Simulation summary

HISS gives an O vacancy with added 2 H near the interface of amorphous SiO2 on monolayer MoS2 (1.8 Å into the amorphous SiO2 from interface 1) (remark: one site in one model; shallow levels aren't counted) an energetically favoured defect charge q throughout the energy gap of single-layer MoS₂ of 0.00 e.